First-principles data

Task: estimate the r2SCAN result for monoclinic intermetallic YPdCu (space group C2/m).
Answer: plasma frequency ωp 4.26 eV, Fermi-surface rms average of vF 5.36 ×10⁵ m/s, bulk resistivity × electron mean free path 15.5 ×10⁻¹⁶ Ω m², ωp,min 3.94 eV, highest plasma frequency ωp in any direction 4.72 eV and resistivity × MFP along the best axis 12.7 ×10⁻¹⁶ Ω m²